First-principles data

the reaction RhO(CH2CHCHCH2)* → RhO* + CH2CHCHCH2* on Rh(100) / optB88-vdW//rev-vdW-DF2 (remark: this method puts whole depositions too far uphill) / surface reaction energy ΔE, each adsorbate in its own cell: -0.05 eV
O vacancy in the near-interface region of the SiO₂/4H-SiC stack with polar interfaces, model 3, 5.2 Å deep in a-SiO₂ on C-face 4H-SiC (0001̄), interface 2, 2 Si neighbours / HISS (remark: one site in one model; a metastable level in HSE06; the same calculation in HSE06 missed its lab check) / +1/0 trap level above the valence band edge of 4H-SiC: 0.63 eV
TiSi₂ [No. 70], pair made of a titanium vacancy defect and an interstitial boron atom, in a hole beside the vacant site, with a the shortest axis and c the longest / DFT-PBEsol (remark: not checked against measurements) / formation energy relative to that of off-center B on Ti's site: -0.73 eV / formation energy above that of the most favorable B site, at the Ti-rich extreme where the formation energy of a native defect falls to zero: 3.91 eV / formation energy above that of the most favorable B site, at the Si-rich extreme where the formation energy of a native defect falls to zero: 0.38 eV / relative formation energy of B (most stable site = 0) at chemical potentials midway between the two limits: 2.15 eV
vertical stack of monolayer HfS₂ (top) and polar monolayer CuInP₂Se₆ (bottom), √3×√3/1×1 supercell, twist angle 30°, polar layer strained to match, its polarization pointing toward HfS₂, which is on its Cu side / HSE06-D3(BJ) on r²SCAN+rVV10 geometries (remark: not checked against measurements) / electric potential of the vacuum above relative to the vacuum below: 0.311 V
inward diffusion of H at the TiN(100) surface, 7 H adatoms per cell (9.8 per nm²), the least tightly bound one going from its lowest-energy absorbed state up to 2.15 Å deep to the lowest-energy one 2.15–4.3 Å deep, the rest staying on the surface / rev-vdW-DF2 (remark: not checked against measurements; metastable, as a structure with two adatoms bonded lies lower; not the effective barrier, as the route passes a lower minimum that would trap the atom) / saddle-point energy relative to the initial site, ZPE not included: 1.45 eV
m-ZrO₂, oxygen interstitial, overall spin moment 0 μB when the defect charge is 0, 1 μB when it is -1 / DFT-r2SCAN (remark: a lower electronic state was found; one charge is never the lowest (negative U); from an extrapolated curve; such values missed their lab check) / ΔE_rel at q = -1, initial geometry q = 0: 3.25 eV
diamond cubic Si, pair made of an interstitial nitrogen atom and an arsenic substitutional, overall spin moment 0 μB when the defect charge is +2, 1 μB when it is +1 / DFT-HSE06 (remark: one charge is never the lowest (negative U); the pair isn't bound at some charges) / (+2/+1) defect level above the top of the valence band: 0.23 eV / (+2/+1) defect level below the bottom of the conduction band: 0.91 eV
reaction Ir(acac)(CO)2* + O* → Ir(CO)2* + CH3C(O)2CHC(CH3)O* on Ir(100), acac: acetylacetonate / r²SCAN+rVV10//rev-vdW-DF2 (remark: the same calculation in rev-vdW-DF2 missed its lab check; only an estimate, as no saddle converged) / activation barrier with respect to the separately adsorbed reactants: 0.95 eV